With PBEsol+DMFT, we obtain for NiSnGe (F-43m) a largest lasting moment of a d shell in the paramagnet of 0.033 μB, a largest instantaneous moment of a d shell of 0.969 μB and a mass enhancement of the quasiparticles of 1.120.

Calculations on Co₂TaAl₃ (Cmmm) with PBEsol+DMFT yield a largest lasting moment of a d shell in the paramagnet of 0.259 μB, a largest instantaneous moment of a d shell of 1.439 μB and a mass enhancement of the quasiparticles of 1.374.

Calculations on Al₂RuGa₃ (R3̄m) with PBEsol+DMFT yield a largest lasting moment of a d shell in the paramagnet of 0.097 μB, a largest instantaneous moment of a d shell of 1.413 μB and a mass enhancement of the quasiparticles of 1.062.

With PBEsol+DMFT, we obtain for RuB (P6̄m2) a largest lasting moment of a d shell in the paramagnet of 0.070 μB, a largest instantaneous moment of a d shell of 1.508 μB and a mass enhancement of the quasiparticles of 1.121.

With PBEsol+DMFT, we obtain for FeCo₂Zn (Fm3̄m) a largest lasting moment of a d shell in the paramagnet of 2.477 μB and a largest instantaneous moment of a d shell of 2.703 μB.

With PBEsol+DMFT, we obtain for MgNi₂Al (P4/mmm) (+2.25% uniaxial strain along [110]) a largest lasting moment of a d shell in the paramagnet of 0.067 μB, a largest instantaneous moment of a d shell of 0.904 μB and a mass enhancement of the quasiparticles of 1.217.

With PBEsol+DMFT, we obtain for CuSnF₆ (P1̄) a largest lasting moment of a d shell in the paramagnet of 0.970 μB and a largest instantaneous moment of a d shell of 0.988 μB.

With PBEsol+DMFT, we obtain for CuV₂Te₄ (C2/m) a largest lasting moment of a d shell in the paramagnet of 2.194 μB and a largest instantaneous moment of a d shell of 2.698 μB.

Calculations on TiHfSb (I4mm) with PBEsol+DMFT yield a largest lasting moment of a d shell in the paramagnet of 0.237 μB, a largest instantaneous moment of a d shell of 1.660 μB and a mass enhancement of the quasiparticles of 1.146.

With PBEsol+DMFT, we obtain for VWS₂Se₂ (Cm) a largest lasting moment of a d shell in the paramagnet of 0.328 μB, a largest instantaneous moment of a d shell of 1.826 μB and a mass enhancement of the quasiparticles of 1.230.

Calculations on Pt3Rh (Pm-3m) with PBEsol+DMFT yield a largest lasting moment of a d shell in the paramagnet of 0.251 μB, a largest instantaneous moment of a d shell of 1.297 μB and a mass enhancement of the quasiparticles of 1.100.

Calculations on 2H-CuAlO₂ (-3.6% biaxial strain in the (11-20) plane) with PBEsol+DMFT yield a largest lasting moment of a d shell in the paramagnet of 0.006 μB and a largest instantaneous moment of a d shell of 0.388 μB.